Simulation summary

## the reaction SiH4* + F* → SiH3* + HF* on Si-terminated tetragonal WSi2(112)
RPBE//rev-vdW-DF2 results
E_TS − E_IS, with the reactants adsorbed separately as the initial state: 2.08 eV

## reaction Ir(acac)3* + H* → Ir(acac)2* + Hacac* on Si-terminated IrSi(011) (axes b < a < c), Hacac: acetylacetone (enol), acac: acetylacetonate
optB88-vdW//rev-vdW-DF2 results
remark: the same calculation in rev-vdW-DF2 missed its lab check; only an estimate, as no saddle converged
E_TS − E_IS, with the reactants adsorbed separately as the initial state: 1.84 eV